Within DD-r²SCANH with spin-orbit coupling, WTaLiO6 (R3) is found to have an excess of the least direct gap over the band gap by DD-r2SCANH of 0.05 eV.